Simulation summary

Calculations on an O atom (bonded to 2 Ge of the surface) of reacted N2O (split into N2 (with no bond to the surface) and O (on Ge)) on bare Ge(100), with buckled dimers (p(2×2)) (coverage 0.78 per nm²) with HSE06 ΔSCF on r2SCAN+rVV10 geometries (remark: not checked against measurements; other products may be lower) yield an O 1s core-level shift (CLS) from the line of O bound to N in gas-phase N<sub>2</sub>O of -7.02 eV.
With r2SCAN+rVV10, we obtain for initially bare amorphous HfO2, after adsorbing 10.0 HF per nm² (1.20 nm² cell) (remark: a rebuilt layer, which a real surface needn't reach; from a provisional projection; one patch of a glass that a learned potential made) a back-bond strength as mean ICOHP before modification, Hf–O bonds that stay intact at surface Hf bonding to 1 added F of -4.66 eV and a final-state average ICOHP of the unbroken back bonds to O of surface Hf atoms having 1 added F neighbours of -4.52 eV.
Calculations on a C atom (in C8H25N4Zr; bonded to 3 H and N; one of 8 alike) of reacted Zr(NMe2)4 (turned into C8H25N4Zr (with H from the slab, on O)) on Si(100)-2×1 surface saturated with H–Si–Si–OH dimers, all oriented the same way within a row (surface concentration Γ = 0.85 nm⁻²) with PBEsol ΔSCF on r2SCAN+rVV10 geometries (remark: not checked against measurements; other products may be lower) yield a C 1s binding energy shift with respect to C bound to 3 H and one N in gas-phase TDMAZr of -0.85 eV.
With PBEsol, we obtain for the band of the antisymmetric Mo-F stretch of F bonded to Mo (the lower in wavenumber of 2 such; 2 modes per cell) at the reacting site after the step O-MoF5* + H2O → O-MoF4(OH)* + HF (earlier: MoF6 binds at O-H and loses F as HF) on hydroxyl-terminated α-Al<sub>2</sub>O<sub>3</sub>(0001) (15.3 μ-OH/nm²) (lateral cell size 1.4 nm²) (remark: the product may have lower forms) a mean bond length ⟨r⟩ of the stretching bonds of 1.894 Å.